Calculated properties

In7GeV8O28 (space group No. 1) was studied in r2SCAN+U, where its density equals 4.95 g/cm³ and its energy above competing phases equals 56 meV/atom.
Ca3WO6 (space group No. 14) was studied in DFT-r2SCAN, where its density equals 5.17 g/cm³, its energy above competing phases equals 8 meV/atom and its cohesive energy equals 6.19 eV/atom.
Ba3Bi4O12 (space group Im-3m) was studied in DFT-r2SCAN, where its density equals 7.63 g/cm³, its energy above competing phases equals 21 meV/atom, its cohesive energy equals 4.34 eV/atom and its states at Fermi level equals 0.08 per eV per atom.
Within DFT-r2SCAN, Zn4V2O9 (space group No. 4) is found to have a density of 4.67 g/cm³, an energy above competing phases of 8 meV/atom and a cohesive energy of 4.79 eV/atom.
Within r2SCAN+rVV10, ZrV2Se4 (space group No. 12) is found to have a density of 5.72 g/cm³, an energy above competing phases of 47 meV/atom, a cohesive energy of 5.05 eV/atom and a states at Fermi level of 0.10 per eV per atom.
Within DFT-r2SCAN, Ti32BN40 (space group P1) (no spin) is found to have a density of 4.75 g/cm³, a cohesive energy of 6.48 eV/atom and a states at Fermi level of 0.226 per eV per atom.
Within DFT-r2SCAN, ZnCN2 (space group No. 122) is found to have a density of 3.34 g/cm³, an energy above competing phases of -132 meV/atom and a cohesive energy of 4.80 eV/atom.
CuMg2GaSe4 (space group No. 82) was studied in DFT-r2SCAN, where its density equals 4.30 g/cm³, its energy above competing phases equals 26 meV/atom and its cohesive energy equals 3.53 eV/atom.
Sc3AsS2 (space group No. 71) was studied in DFT-r2SCAN, where its density equals 4.07 g/cm³, its energy above competing phases equals 7 meV/atom, its cohesive energy equals 5.43 eV/atom and its states at Fermi level equals 0.46 per eV per atom.
Within r2SCAN+rVV10, CuAl3P2Se2 (space group No. 115) is found to have a density of 3.62 g/cm³, an energy above competing phases of 6 meV/atom and a cohesive energy of 4.21 eV/atom.
Sm2Ti2O5S2 (space group No. 139) was studied in r2SCAN+rVV10, where its density equals 5.36 g/cm³ and its energy above competing phases equals -36 meV/atom.
TiAuAl2 (space group P4/mmm) was studied in DFT-r2SCAN, where its density equals 7.72 g/cm³, its energy above competing phases equals 154 meV/atom, its cohesive energy equals 4.21 eV/atom and its states at Fermi level equals 0.60 per eV per atom.
beta-K2SO4-type Ba2SiO4 was studied in DFT-r2SCAN, where its density equals 5.44 g/cm³, its energy above competing phases equals -76 meV/atom and its cohesive energy equals 6.14 eV/atom. Experiment gives Ba2SiO4 (Pnma) a density of 5.4 g/cm³.
Th2PdZn16 (space group No. 160) was studied in DFT-r2SCAN, where its density equals 8.86 g/cm³, its energy above competing phases equals -7 meV/atom, its cohesive energy equals 2.40 eV/atom and its states at Fermi level equals 0.27 per eV per atom.
Within DFT-r2SCAN, Ti (space group Pm-3n) (no spin) is found to have a density of 4.57 g/cm³, a cohesive energy of 4.44 eV/atom and a states at Fermi level of 2.892 per eV per atom. When Ti (P63/mmc) is measured, the density is 4.5 g/cm³ (298 K) and the cohesive energy is 4.85 eV per atom (0 K).
Cs8Cd8MnIn7F48 (space group No. 2) was studied in DFT-r2SCAN, where its density equals 4.83 g/cm³, its energy above competing phases equals 5 meV/atom and its cohesive energy equals 3.85 eV/atom.
LuYO2(O2) (space group No. 156) was studied in r2SCAN+rVV10, where its density equals 6.89 g/cm³, its energy above competing phases equals 142 meV/atom and its cohesive energy equals 6.50 eV/atom.
Within r2SCAN+rVV10, Mg4VO5 (space group No. 166) is found to have a density of 4.06 g/cm³, an energy above competing phases of 7 meV/atom and a cohesive energy of 5.52 eV/atom.
NaCu7Ga8O16 (space group No. 1) was studied in DFT-r2SCAN, where its density equals 5.49 g/cm³, its energy above competing phases equals 154 meV/atom and its cohesive energy equals 4.44 eV/atom.
Within DFT-r2SCAN, W2Ni3Pt4 (space group No. 12) is found to have a density of 17.84 g/cm³, an energy above competing phases of -10 meV/atom, a cohesive energy of 6.10 eV/atom and a states at Fermi level of 0.44 per eV per atom.
Hg8Te7Se (space group F-43m) was studied in r2SCAN+rVV10, where its density equals 7.86 g/cm³, its energy above competing phases equals 9 meV/atom, its cohesive energy equals 1.80 eV/atom and its states at Fermi level equals 0.01 per eV per atom.
OsIn3 (space group No. 136) was studied in r2SCAN+rVV10, where its density equals 9.88 g/cm³ and its cohesive energy equals 4.18 eV/atom.
Within r2SCAN+rVV10, KClF4 (space group I4/mcm) is found to have a density of 2.58 g/cm³, an energy above competing phases of -95 meV/atom and a cohesive energy of 2.56 eV/atom.
Within DFT-r2SCAN, AgCuHgGeS4 (space group No. 82) is found to have a density of 5.55 g/cm³, an energy above competing phases of 6 meV/atom and a cohesive energy of 3.18 eV/atom.
Ca2Ni3Rh (space group No. 166) was studied in DFT-PBEsol, where its density equals 6.50 g/cm³, its energy above competing phases equals -8 meV/atom and its states at Fermi level equals 0.58 per eV per atom.
AgCuCdGeSe4 (space group I-4) was studied in r2SCAN+rVV10, where its density equals 5.75 g/cm³, its energy above competing phases equals 13 meV/atom and its cohesive energy equals 3.31 eV/atom.
NaDyW2O8 (space group I-4) was studied in DFT-r2SCAN, where its density equals 7.49 g/cm³ and its energy above competing phases equals -25 meV/atom.
FeCoSi (space group No. 62) was studied in DFT-r2SCAN, where its density equals 7.17 g/cm³, its energy above competing phases equals 128 meV/atom, its cohesive energy equals 4.95 eV/atom and its states at Fermi level equals 0.64 per eV per atom.
monoclinic BaBiO3 (space group No. 12) was studied in DFT-r2SCAN, where its density equals 7.90 g/cm³, its energy above competing phases equals -21 meV/atom and its cohesive energy equals 4.56 eV/atom. Experimentally, BaBiO3 (orthorhombic) has a density of 7.88 g/cm³.
Within r2SCAN+rVV10, Ba3Cu11 (space group Immm) is found to have a density of 6.96 g/cm³, an energy above competing phases of 41 meV/atom, a cohesive energy of 3.69 eV/atom and a states at Fermi level of 0.40 per eV per atom.
Within r2SCAN0, Ba11Sr4YO16 (space group I4/mmm) is found to have a density of 5.88 g/cm³ and an energy above competing phases of 65 meV/atom.
Within r2SCAN+rVV10, RbTbTe2 (space group R-3m) is found to have a density of 5.62 g/cm³.